Simulation summary

CH3C(CH)C(CH2)(CH3)O/Ru(0001)
functional: RPBE//rev-vdW-DF2
remark: the same calculation in rev-vdW-DF2 missed its lab check
formation energy relative to CH4(g), H2O(g) and H2(g): 7.12 eV